{"formula": "BaCaF2", "sg": "#166", "xc": "HSE06", "remark": "doubtful: it includes the strain energy of another functional's geometry", "enthalpy of formation [eV/atom]": -3.0}
{"formula": "Lu3Fe2Co6Ni", "sg": "R-3m", "xc": "r2SCAN", "enthalpy of formation [eV/atom]": -0.2}
{"formula": "SnZrO3", "sg": "#38", "xc": "r2SCAN", "enthalpy of formation [eV/atom]": -2.7}
{"formula": "ZrMoSn2S8", "sg": "C2/m", "xc": "GAM", "remark": "doubtful: it includes the strain energy of another functional's geometry", "enthalpy of formation [eV/atom]": -0.3}
{"formula": "Yb3InN2", "sg": "P63/mmc", "xc": "PET-OMat-S (machine-learned potential)", "remark": "doubtful: it relaxed to a cell whose proportions differ from the given one's by over 8%", "enthalpy of formation [eV/atom]": -1.4}
{"formula": "Ru2AgCu5", "sg": "#156", "xc": "LDA", "remark": "doubtful: it includes the strain energy of another functional's geometry", "enthalpy of formation [eV/atom]": 0.3}
{"formula": "W2RuCo2Si4", "sg": "P3m1", "xc": "OFR2", "enthalpy of formation [eV/atom]": -0.2}
{"formula": "Sc2TiIn", "sg": "#123", "xc": "PBEsol", "enthalpy of formation [eV/atom]": -0.2}
{"formula": "Cu7AgIn", "sg": "Imm2", "xc": "TM", "remark": "doubtful: it includes the strain energy of another functional's geometry", "enthalpy of formation [eV/atom]": 0.0}
{"formula": "V5Nb3", "sg": "#123", "xc": "PET-OMAD-S (machine-learned potential)", "enthalpy of formation [eV/atom]": 0.0}
{"formula": "K2Li2SeTe", "sg": "#99", "xc": "WC", "remark": "doubtful: it includes the strain energy of another functional's geometry", "enthalpy of formation [eV/atom]": -1.1}
{"formula": "HfNi4Li", "sg": "F-43m", "xc": "AM05", "enthalpy of formation [eV/atom]": -0.3}
{"formula": "Mn7Ru", "sg": "#139", "xc": "SevenNet-0 (machine-learned potential)", "enthalpy of formation [eV/atom]": 0.0}
{"formula": "TaVN2", "sg": "P-3m1", "xc": "AM05", "remark": "doubtful: it includes the strain energy of another functional's geometry", "enthalpy of formation [eV/atom]": -1.3}
{"formula": "La3S4", "sg": "I-43d", "expt.": "formation enthalpy = -401 kcal/mol, or -2.48 eV/atom (298 K)", "xc": "MACE-MPA-0 (machine-learned potential)", "enthalpy of formation [eV/atom]": -2.2}
{"formula": "SrRu2O6", "sg": "#162", "xc": "PBEsol", "enthalpy of formation [eV/atom]": -1.6}
{"formula": "Ag3AsS3Te", "sg": "R3m", "xc": "LDA", "remark": "doubtful: it includes the strain energy of another functional's geometry", "enthalpy of formation [eV/atom]": 0.1}
{"formula": "C7H7NO3Te", "sg": "P-1", "xc": "rVV10", "enthalpy of formation [eV/atom]": -0.2}
{"formula": "Na2LiVH6", "sg": "#225", "xc": "PET-OMat-S (machine-learned potential)", "enthalpy of formation [eV/atom]": -0.1}
{"formula": "CoNi2Zn", "sg": "P4/mmm", "xc": "MS-B86bl", "enthalpy of formation [eV/atom]": -0.1}
{"formula": "MgCuHfO4", "sg": "Imma", "xc": "HSE06", "remark": "doubtful: it includes the strain energy of another functional's geometry", "enthalpy of formation [eV/atom]": -2.5}
{"formula": "V7Cr", "sg": "#139", "xc": "HSE06", "enthalpy of formation [eV/atom]": 0.1}
{"formula": "In2Ga2PSb3", "sg": "#115", "xc": "r2SCAN", "enthalpy of formation [eV/atom]": -0.2}
{"formula": "AgCuHgZrS4", "sg": "#82", "xc": "WC", "remark": "doubtful: it includes the strain energy of another functional's geometry", "enthalpy of formation [eV/atom]": -0.6}